First-principles data

strontium zirconium nickel oxide Sr$_{2}$Zr$_{2}$Ni$_{3}$O$_{8}$ in I4/mmm, no. 139
functional: MACE-MPA-0 (machine-learned potential)
atomic volume: 13.3 A^3/atom

potassium chromium vanadium oxide K$_{3}$CrV$_{2}$O$_{8}$ in P$\bar{3}$m1, no. 164
functional: PBE+U
net spin moment: 0.00 μB per atom

intermetallic Fe$_{3}$Pt$_{2}$Ni$_{3}$ in P4mm, no. 99
functional: PBEsol
atomic volume: 12.1 A^3/atom

cubic dititanium carbide
functional: GFN1-xTB (tight binding)
bulk modulus B$_{0}$: 206 GPa

GeZrCSn in P3m1, no. 156
functional: PET-OMat-S (machine-learned potential)
remark: without LO-TO splitting
highest optical phonon frequency at Γ: 601 cm-1

WTeO6 in P4/mmm
functional: SevenNet-0 (machine-learned potential)
bulk modulus B$_{0}$: 178 GPa

GaB$_{3}$As$_{2}$Sb$_{2}$ in P3m1, no. 156, external pressure of 12 GPa
functional: PBEsol
atomic volume: 16.2 A^3/atom

RuNbO4 in Cmmm, +2.25% shear strain between [001] and [010]
functional: PBE
mean nearest-neighbour distance: 2.013 angstrom
shortest O–X distance (X in the first shell): 2.006 angstrom
distance from O to its farthest first-shell neighbor: 2.047 angstrom

ordered HgS$_{0.4}$Se$_{0.4}$Te$_{0.2}$ in I$\bar{4}$m2, no. 119
functional: Stillinger-Weber (force field)
remark: without LO-TO splitting
highest optical phonon frequency at Γ: 339 cm-1

AlB$_{3}$N$_{4}$ in Imm2, no. 44, external pressure of 3 GPa
functional: PET-MAD-S 1.6+D3(BJ) (machine-learned potential)
remark: without LO-TO splitting
highest optical phonon frequency at Γ: 1555 cm-1

indium antimonide In$_{3}$Sb in Pmm2, no. 25, -1.2% isotropic strain within the (100) plane
functional: PBE
mean in-plane stress σ$_{∥}$ (positive = tensile): -0.926 GPa

ordered InTe$_{0.25}$S$_{0.75}$, two-dimensional crystal, under an in-plane biaxial strain of +3%
functional: PBE
mean nearest-neighbour distance: 2.621 angstrom
height difference Δz between the highest and lowest atoms: 3.396 angstrom
shortest S–X distance (X in the first shell): 2.565 angstrom
distance from S to its farthest first-shell neighbor: 2.607 angstrom

titanium chromium silicide Ti$_{3}$Cr$_{9}$Si$_{4}$ in Pm, no. 6
functional: PBE
E$_{form}$: -0.37 eV/atom

ordered AuAsS$_{1.5}$Te$_{0.5}$Se in Cm, no. 8
functional: PET-OMAD-S (machine-learned potential)
E$_{form}$: 0.05 eV/atom

zinc indium manganese oxide Zn$_{3}$InMnO$_{6}$ in Cm, no. 8
functional: r2SCAN
net spin moment: 0.00 μB per atom

niobium tungsten oxide Nb$_{3}$WO$_{8}$ in P2/m, no. 10, uniaxially strained by -3% along [010], zero transverse strain
functional: PBE
DOS near E$_{F}$ (about ±0.4 eV): 0.416 states/eV per atom
applied uniaxial stress (σ > 0 for tension): -12.26 GPa

TaSiC$_{2}$ in R3m, no. 160, uniaxial strain ∥ [1$\bar{1}$00]: -1.6%
functional: r2SCAN
atomic volume: 12.2 A^3/atom

trigonal magnesium arsenide, +2% isotropic strain within the (10$\bar{1}$0) plane
functional: revTPSS
computed minimum vertical band gap: 1.125 eV
experiment: unstrained Mg3As2 (cubic, Ia-3): band gap 2.6 eV

indium scandium aluminum oxide In$_{2}$ScAlO$_{6}$ in P$\bar{6}$m2, no. 187
functional: PBEsol
computed band gap: 2.20 eV

lead tin titanium oxide Pb$_{2}$SnTiO$_{6}$ in P2$_{1}$/c, no. 14, -1.5% isotropic strain within the (001) plane
functional: PBEsol
unit cell dimension a: 7.923 angstrom
b-axis lattice constant: 5.547 angstrom
lattice parameter c: 5.688 angstrom
crystal density: 8.994 g cm⁻³
mean nearest-neighbour distance: 2.089 angstrom
shortest Pb–X distance (X in the first shell): 2.513 angstrom

SrHgPBr in Pmm2, +2% uniaxial strain along [010]
functional: HSE06@PBE
computed band gap: 0.97 eV

ordered ZnS$_{0.5}$Te$_{0.5}$ in P3m1, no. 156
functional: PBEsol
unit cell dimension a: 4.047 angstrom
lattice parameter c: 13.24 angstrom
crystal density: 5.138 g cm⁻³
mean nearest-neighbour distance: 2.422 angstrom

Li6AsO5Cl in F-43m
functional: HSE06@PBE
computed minimum vertical band gap: 5.659 eV

wurtzite zinc selenide in P6$_{3}$mc, no. 186
functional: PBEsol
remark: doubtful
static dielectric constant κ: 10.0
experiment: ZnSe (F-43m): static permittivity 8.66

RbSe$_{4}$I in F$\bar{4}$3m, no. 216
functional: MACE-MPA-0 (machine-learned potential)
E$_{form}$: 0.00 eV/atom

yttrium scandium nitride YSc$_{2}$N$_{3}$ in P$\bar{3}$m1, no. 164, uniaxial strain ∥ [0001]: -2%
functional: PET-OMat-S+D3(BJ) (machine-learned potential)
remark: without LO-TO splitting
highest optical phonon frequency at Γ: 628 cm-1

SnHfS2Se2, sheet, on the lattice of SnGeS2Se2
functional: PBEsol
remark: doubtful
work function: 5.58 eV

scandium indium aluminum nitride Sc$_{3}$InAl$_{2}$N$_{6}$ in P4mm, no. 99
functional: AM05
electron band mass: 0.23 m₀

zirconium platinum sulfide ZrPtS$_{4}$ in P2/m, no. 10, -4.5% isotropic strain within the (100) plane
functional: LDA
atomic volume: 17.8 A^3/atom

strontium titanate in Amm2, no. 38
functional: PBEsol
E$_{form}$: -3.28 eV/atom
experiment: SrTiO3 (cubic, Pm-3m): formation enthalpy -1670.7 kJ/mol (298 K)

WRe3O12 in Pmm2
functional: vdW-DF
E$_{form}$: -1.84 eV/atom

InSbPAs in Pmm2, no. 25
functional: PET-OMat-S (machine-learned potential)
remark: doubtful: it relaxed to a cell whose proportions differ from the given one's by over 8%
atomic volume: 24.7 A^3/atom